DFT results

* Sb4S3Te3 (space group C2/m), (010) surface, 4.1 Å film: PET-MAD-S 1.6 (machine-learned potential) surface energy 0.08 J m-2
* NiAs-type PtBi, (11-20) slab, 8.7 Å slab: GGA-PBEsol surface energy 0.79 J m-2